Simulation summary

[HSE06 with spin-orbit coupling] TlBiS2 [#166]: minimum direct gap minus fundamental gap from HSE06 with spin-orbit coupling = 0.00 eV, decrease in the HSE06 bandgap on including SOC = 0.58 eV
[HSE06 with spin-orbit coupling] MgCd2WO6 [R3]: minimum direct gap minus fundamental gap from HSE06 with spin-orbit coupling = 0.15 eV, decrease in the HSE06 bandgap on including SOC = 0.13 eV
[HSE06 with spin-orbit coupling] Bi2MgO6 [P42/mnm]: minimum direct gap minus fundamental gap from HSE06 with spin-orbit coupling = 0.00 eV, decrease in the HSE06 bandgap on including SOC = -0.05 eV
[HSE06 with spin-orbit coupling] SrS2 [#140]: minimum direct gap minus fundamental gap from HSE06 with spin-orbit coupling = 0.69 eV, decrease in the HSE06 bandgap on including SOC = 0.00 eV
[HSE06 with spin-orbit coupling] Pb2AlTaO6 [#225]: minimum direct gap minus fundamental gap from HSE06 with spin-orbit coupling = 0.00 eV, decrease in the HSE06 bandgap on including SOC = 0.39 eV
[HSE06 with spin-orbit coupling] NaTlI2 [#140]: minimum direct gap minus fundamental gap from HSE06 with spin-orbit coupling = 0.00 eV, decrease in the HSE06 bandgap on including SOC = 0.40 eV
[HSE06 with spin-orbit coupling] scheelite-type NaBiW2O8 [#82]: minimum direct gap minus fundamental gap from HSE06 with spin-orbit coupling = 0.37 eV, decrease in the HSE06 bandgap on including SOC = 0.61 eV
[HSE06 with spin-orbit coupling] IrSbP [#14]: minimum direct gap minus fundamental gap from HSE06 with spin-orbit coupling = 0.02 eV, decrease in the HSE06 bandgap on including SOC = 0.06 eV
[HSE06 with spin-orbit coupling] Na2LuBiS4 [#166]: minimum direct gap minus fundamental gap from HSE06 with spin-orbit coupling = 0.22 eV, decrease in the HSE06 bandgap on including SOC = 0.67 eV
[HSE06 with spin-orbit coupling] CaCd2As2 [#164]: minimum direct gap minus fundamental gap from HSE06 with spin-orbit coupling = 0.00 eV, decrease in the HSE06 bandgap on including SOC = 0.11 eV
[HSE06 with spin-orbit coupling] NaCl-type SrS: minimum direct gap minus fundamental gap from HSE06 with spin-orbit coupling = 0.51 eV, decrease in the HSE06 bandgap on including SOC = 0.04 eV
[HSE06 with spin-orbit coupling] Cs2NaLaAs2 [P-4m2]: minimum direct gap minus fundamental gap from HSE06 with spin-orbit coupling = 0.00 eV, decrease in the HSE06 bandgap on including SOC = 0.03 eV